{"formula": "amorphous In-Ga oxide (In:Ga = 1:5)", "case": "O atom (bonded to 1 In and 2 Ga; 3.75 Å from the defect) at an O vacancy holding one H (charge +1; as H on metal; the missing O was bonded to 1 In and 2 Ga; nearest metals Ga at 1.9 Å, Ga at 2.1 Å, In at 2.2 Å, Ga at 3.6 Å and Ga at 3.6 Å)", "xc": "DFT (r2SCAN)", "remark": "such values missed their lab check; a learned potential made the glass", "¹⁷O QCC (C_Q) [MHz]": 3.79, "η (EFG)": 0.52}
{"formula": "non-crystalline In-Ga oxide of metal composition In:Ga = 1:1", "case": "O atom (bonded to 3 Ga; 2.69 Å from the defect) at an O vacancy with one H 3.7 Å away (charge -1; as H on metal; the missing O was bonded to 1 In and 2 Ga; the metals nearest to the vacant site are In at 1.5 Å, In at 2.0 Å, In at 2.4 Å, In at 3.3 Å and Ga at 3.3 Å)", "xc": "DFT (r2SCAN)", "remark": "such values missed their lab check; a learned potential made the glass; it may ionize in a larger cell; metals trap two of the electrons, and in HSE06 such forms are almost never as stable as charge +1", "¹⁷O QCC (C_Q) [MHz]": 6.08, "η (EFG)": 0.10}
{"formula": "amorphous InGaZnO_x (In/Ga/Zn molar ratio 2/3/1)", "case": "O atom (bonded to 1 In, 1 Ga and 1 Zn; 3.62 Å from the defect) at an O vacancy holding one H (charge -1; as H on metal; the missing O was bonded to 1 In, 2 Ga and 1 Zn; nearest metals Zn at 1.6 Å, Ga at 2.0 Å, Ga at 2.1 Å, In at 2.5 Å and Ga at 2.9 Å)", "xc": "HSE06 on r²SCAN geometries", "remark": "such values missed their lab check; a learned potential made the glass; it may ionize in a larger cell; metals trap two of the electrons, and in HSE06 such forms are almost never as stable as charge +1", "¹⁷O QCC (C_Q) [MHz]": 4.21}
{"formula": "non-crystalline In-Ga oxide of metal composition In:Ga = 1:2", "case": "O atom (bonded to 2 In and 1 Ga; 2.90 Å from the defect) at interstitial H (charge +1; as a hydroxyl; nearest metals Ga at 2.2 Å, Ga at 2.4 Å, Ga at 2.5 Å, In at 2.9 Å and Ga at 3.3 Å)", "xc": "DFT (r2SCAN)", "remark": "such values missed their lab check; a learned potential made the glass", "¹⁷O QCC (C_Q) [MHz]": 5.96, "η (EFG)": 0.26}
{"formula": "non-crystalline Ga-Zn oxide of metal composition Ga:Zn = 2:1", "case": "O atom (bonded to 1 Ga and 2 Zn; 3.21 Å from the defect) at interstitial H (charge -1; as a hydroxyl; nearest metals Zn at 2.3 Å, Ga at 2.4 Å, Ga at 2.5 Å, Ga at 2.7 Å and Ga at 2.8 Å)", "xc": "DFT (r2SCAN)", "remark": "such values missed their lab check; a learned potential made the glass; metals trap two of the electrons; includes a lasting rearrangement of the glass", "¹⁷O QCC (C_Q) [MHz]": 4.46, "η (EFG)": 0.66}
{"formula": "amorphous Ga-Zn oxide (Ga:Zn = 5:1)", "case": "O atom (bonded to 3 Ga; 3.18 Å from the defect) at interstitial H (charge -1; as a hydroxyl; nearest metals Ga at 2.4 Å, Ga at 2.5 Å, Ga at 2.8 Å, Ga at 3.0 Å and Ga at 3.2 Å)", "xc": "HSE06 on r²SCAN geometries", "remark": "such values missed their lab check; a learned potential made the glass; metals trap two of the electrons; includes a lasting rearrangement of the glass", "¹⁷O QCC (C_Q) [MHz]": 5.63}
{"formula": "amorphous In-Zn oxide (In:Zn = 2:1)", "case": "O atom (bonded to 4 In; 2.12 Å from the defect) at an O vacancy holding two H (charge +2; as one H on metal and a hydroxyl; the missing O was bonded to 3 In and 1 Zn; nearest metals In at 2.1 Å, In at 2.1 Å, In at 2.6 Å, Zn at 2.9 Å and In at 3.2 Å)", "xc": "DFT (r2SCAN)", "remark": "such values missed their lab check; a learned potential made the glass", "¹⁷O QCC (C_Q) [MHz]": 2.92, "η (EFG)": 0.54}
{"formula": "amorphous In-Zn oxide (In:Zn = 5:1)", "case": "O atom (bonded to 4 In at 2.10 to 2.54 Å), defect-free, quenched sample 4", "xc": "r²SCAN with semicore states", "remark": "such values missed their lab check; a learned potential made the glass", "¹⁷O QCC (C_Q) [MHz]": -2.29}
{"formula": "amorphous InGaZnO_x (In/Ga/Zn molar ratio 2/1/3)", "case": "O atom (bonded to 2 In and 2 Zn; 3.29 Å from the defect) at an O vacancy (charge 0; the missing O was bonded to 2 In and 2 Zn; nearest metals In at 1.6 Å, Zn at 1.8 Å, In at 2.3 Å, Zn at 2.5 Å and Zn at 3.4 Å)", "xc": "DFT (r2SCAN)", "remark": "such values missed their lab check; a learned potential made the glass", "¹⁷O QCC (C_Q) [MHz]": 2.75, "η (EFG)": 0.58}
{"formula": "amorphous Ga-Zn oxide (Ga:Zn = 1:5)", "case": "O atom (bonded to 4 Zn; 2.85 Å from the defect) at interstitial H (charge -1; as a hydroxyl; nearest metals Zn at 2.4 Å, Zn at 2.6 Å, Zn at 2.7 Å, Zn at 2.7 Å and Zn at 2.7 Å)", "xc": "HSE06 on r²SCAN geometries", "remark": "such values missed their lab check; a learned potential made the glass; metals trap two of the electrons, and in HSE06 such forms are almost never as stable as charge +1; includes a lasting rearrangement of the glass", "¹⁷O QCC (C_Q) [MHz]": -1.85}